Simulation summary

α-Al2O3 (R-3c), C on O's site, charge -1, spin 1/2, about C2 symmetry, nucleus: Al with 6 O at 1.86 to 1.96 Å, 4.67 Å from the atom with the most spin, mean of 2 alike
functional: HSE06
remark: the isotropic part lacks core polarization
isotropic ²⁷Al hyperfine coupling a: 8.99 MHz
axial ²⁷Al hyperfine coupling b (A∥ = a + 2b): 0.96 MHz

wurtzite aluminium nitride (P6_3mc, no. 186), vacancy-oxygen pair (VAl–ON), charge 0, spin 1, about Cs symmetry, nucleus: Al with 4 N at 1.87 to 1.89 Å, 1.87 Å from the atom with the most spin, mean of 2 alike, the higher in isotropic coupling's size of 2 such
functional: HSE06
remark: the isotropic part lacks core polarization
isotropic ²⁷Al hyperfine coupling a: -14.0 MHz
axial ²⁷Al hyperfine coupling b (A∥ = a + 2b): 0.62 MHz